Crystal	Symmetry	System	Theory	Remark	CBM effective mass [m_e]
MgGeN₂	No. 156	-	PBEsol	doubtful: the gap is so narrow that the bands may be inverted	0.11
Cs₂LiGaH₄F₂	No. 12	-2% uniaxial deformation along [001]	PBE+D4	-	0.60